Crystal & Space group & Case & Functional & Result \\
\hline
HfTi$_7$Si$_7$Ge & Pm & - & TPSS & density of states within about 0.4 eV of the Fermi level 0.396 states/eV per atom \\
Ti$_3$Mo$_3$Si$_5$ & Cm & - & AM05 & density of states within about 0.4 eV of the Fermi level 0.632 states/eV per atom \\
Pd$_5$NiTe$_6$ & P$\bar{3}$m1 & under uniaxial strain of -1.5% in the [0001] direction & MS2 & density of states within about 0.4 eV of the Fermi level 0.561 states/eV per atom \\
Ru4IrCu3Al6 & Amm2 & +1.5% biaxial strain in the (001) plane, other dimensions held & r2SCAN & density of states within about 0.4 eV of the Fermi level 0.469 states/eV per atom; energy relative to the unstrained cell 8.371 meV/atom; mean in-plane stress, positive in tension 6.563 GPa \\
TaAl$_{12}$ & Im$\bar{3}$ & - & revTPSS & density of states within about 0.4 eV of the Fermi level 0.457 states/eV per atom \\
LiPb & Pmmn & - & r2SCAN & density of states within about 0.4 eV of the Fermi level 0.352 states/eV per atom \\
WTiO$_4$ & P2$_1$/c & - & PBE & density of states within about 0.4 eV of the Fermi level 0.532 states/eV per atom \\
HfZrCrN$_3$ & P3m1 & under uniaxial strain of +0.75% in the [1$\bar{1}$00] direction & PBEsol & density of states within about 0.4 eV of the Fermi level 0.309 states/eV per atom; largest spin moment on one atom 1.949 μB; energy relative to the unstrained cell 0.701 meV/atom; uniaxial stress, positive in tension 3.063 GPa \\